Formula; Space group; Case; Theory; Average nearest-neighbour interatomic distance [Å]; min. N–1NN distance [Å]; d_max from N to its first coordination shell [Å]
Ta3W3N4; P4mm; +1% uniaxial strain along [110], other dimensions held; r²SCAN; 2.187; 2.171; 2.294